Calculated properties

* intermetallic Ca$_2$CoIr$_3$ [R$\bar{3}$m, rhombohedral]: DFT (r2SCAN) N(E$_F$) 0.74 per eV per atom
* Ca2Au2Ga3 [C2/m]: DFT (r2SCAN) N(E$_F$) 0.42 per eV per atom
* barium silver tin sulfide BaAgSn$_2$S$_4$ [Cmcm, orthorhombic]: r²SCAN+rVV10 N(E$_F$) 0.36 per eV per atom
* intermetallic Ti$_4$Nb$_3$Sn [P4/mmm, tetragonal]: DFT (r2SCAN) N(E$_F$) 0.78 per eV per atom
* lanthanum rhodium oxide LaRh$_4$O$_8$ [R$\bar{3}$m, rhombohedral]: DFT (r2SCAN) N(E$_F$) 0.12 per eV per atom
* yttrium ruthenium iridium boride Y$_2$Ru$_4$IrB$_4$ [Fmmm, orthorhombic]: DFT (r2SCAN) N(E$_F$) 0.53 per eV per atom
* Sc$_2$Ti$_2$CSb$_2$ [I4/mmm, tetragonal]: DFT (r2SCAN) N(E$_F$) 0.55 per eV per atom
* V3CrFe2 [P4/mmm]: DFT (r2SCAN) N(E$_F$) 0.62 per eV per atom
* intermetallic La$_3$Ru$_4$Ga$_4$ [I$\bar{4}$3m, cubic]: DFT (r2SCAN) N(E$_F$) 0.70 per eV per atom
* intermetallic LaCoRhGa$_2$ [P2$_1$/m, monoclinic]: DFT (r2SCAN) N(E$_F$) 0.58 per eV per atom
* LaPdAl [Pbcm]: DFT (r2SCAN) N(E$_F$) 0.74 per eV per atom
* strontium palladium silicide Sr$_2$Pd$_5$Si$_4$ [Cmce, orthorhombic]: DFT (r2SCAN) N(E$_F$) 0.37 per eV per atom
* intermetallic Ca$_3$Ag$_6$Ga$_5$ [Pmmn, orthorhombic]: DFT (r2SCAN) N(E$_F$) 0.36 per eV per atom
* thallium gallium fluoride Tl$_2$GaF$_8$ [C2/m, monoclinic]: DFT (r2SCAN) N(E$_F$) 0.11 per eV per atom
* intermetallic Mg$_4$Au [I4/m, tetragonal]: DFT (r2SCAN) N(E$_F$) 0.33 per eV per atom
* scandium tin hydride ScSnH [P$\bar{6}$m2, hexagonal]: DFT (r2SCAN) N(E$_F$) 0.22 per eV per atom
* ZrVAl [Amm2]: DFT (r2SCAN) N(E$_F$) 0.73 per eV per atom
* anti-CdI2-type Ti$_2$O: DFT (r2SCAN) N(E$_F$) 0.31 per eV per atom
* Cu$_2$PSe$_4$ [I$\bar{4}$2m, tetragonal]: DFT (r2SCAN) N(E$_F$) 0.97 per eV per atom
* intermetallic RuSn$_6$Bi$_2$ [P$\bar{6}$2m, hexagonal]: r²SCAN+rVV10 N(E$_F$) 0.48 per eV per atom
* titanium tantalum vanadium carbide TiTa$_2$VC$_4$ [P2/m, monoclinic]: DFT (r2SCAN) N(E$_F$) 0.31 per eV per atom
* intermetallic Y$_5$Pd$_2$Pt [I4/mcm, tetragonal]: DFT (r2SCAN) N(E$_F$) 1.01 per eV per atom
* ordered MnFe$_2$Ge$_{0.25}$Si$_{0.75}$ [R$\bar{3}$m, rhombohedral]: DFT (r2SCAN) N(E$_F$) 0.54 per eV per atom
* Rh2Ga9 [P21/c]: DFT (r2SCAN) N(E$_F$) 0.22 per eV per atom
* Ti4GaAl [P4/mmm]: DFT (r2SCAN) N(E$_F$) 0.55 per eV per atom
* intermetallic CaCoGa$_3$ [C2/m, monoclinic]: DFT (r2SCAN) N(E$_F$) 0.30 per eV per atom
* Co3Ni2Pt4 [C2/m]: DFT (r2SCAN) N(E$_F$) 0.69 per eV per atom
* intermetallic LaMn$_6$Al$_6$ [Imm2, orthorhombic]: DFT (r2SCAN) N(E$_F$) 0.53 per eV per atom
* scandium zinc germanide Sc$_2$Zn$_3$Ge [Fmmm, orthorhombic]: DFT (r2SCAN) N(E$_F$) 0.46 per eV per atom
* bismuth copper telluride BiCu$_2$Te$_3$ [Cc, monoclinic]: r²SCAN+rVV10 N(E$_F$) 0.58 per eV per atom
* Ti3NbSn2 [P-3m1]: DFT (r2SCAN) N(E$_F$) 0.54 per eV per atom
* intermetallic MnNiIr$_2$ [I4/mmm, tetragonal]: DFT (r2SCAN) N(E$_F$) 0.80 per eV per atom